Simulation summary

compound  system  functional  remark  integrated spin density summed over all Hf sites [electrons]  integrated spin density summed over all La sites [electrons]  integrated spin density summed over all O sites [electrons]  integrated spin density summed over all Si sites [electrons]
hafnon (HfSiO4)  La incorporated on the Hf sublattice, +1 charge state, S = 1, near-C1 symmetry  r2SCAN on HSE06 geometries  the defect's images may have set the spin's place  -0.04  0.01  2.06  -0.03